Computed values

## Ni2V, (010) slab, ca. 7 Å thick
GGA-PBE results
work function: 4.49 eV

## ordered Hf0.5Ti0.5Se2 (space group P-3m1)
r²SCAN results
density of states within about 0.4 eV of the Fermi level: 0.168 states/eV per atom

## chalcopyrite CuAlSe2 (space group I-42d), Si substituting for Al, 1 in 8
GGA-PBEsol results
remark: doubtful: it includes the strain energy of another functional's geometry
substitution energy: 2.35 eV

## Sb2SSeI2 (space group Pmn21), neutral Li interstitial, 24-atom cell, from the pure elements
PBE+D3(BJ) results
defect formation energy: -0.81 eV

## ordered Cd0.4Hg0.6Se0.4Te0.6 (space group Cm), (010) surface, 9.2 Å thick
GGA-PBE results
surface energy: 0.14 J/m2

## SnZrBa2O6 (space group Fm-3m)
GGA-PBEsol results
elastic Debye temperature: 512.5 K

## GeHf5N8 (space group Pm)
SevenNet-l3i5 (machine-learned potential) results
energy of formation: -1.30 eV/atom

## AlCuLi2As2 (space group R3m), (11-20) surface, 6.2 Å thick
PET-MAD-S 1.6 (machine-learned potential) results
surface energy: 0.63 J/m2

## ordered Ga0.4Al0.6As (space group R3m), (11-20) surface, 6.1 Å thick
GGA-PBE results
ionization energy: 5.21 eV

## ZnCuO2 (space group P3m1), neutral Cu_Zn, 36-atom host supercell, chemical potentials taken from the elemental phases
LDA results
defect formation energy: 2.10 eV

## HfRbKCl6 (space group F-43m)
GGA-PBE results
density: 3.094 g/cm³
mean distance to the nearest neighbour: 2.732 Å
lattice constant a: 10.35 Å
mean distance from Rb to its 12 nearest neighbours: 3.659 Å
mean distance from K to its 12 nearest neighbours: 3.659 Å

## NbSiC2 (space group R3m), (11-20) surface, 8.0 Å thick
GGA-PBE results
surface energy: 1.69 J/m2